DFT results

Calculations on Cu2InBSe4 (I-42m) with HSE yield a calculated smallest valence-to-conduction band separation at the same k-point of 0.81 eV.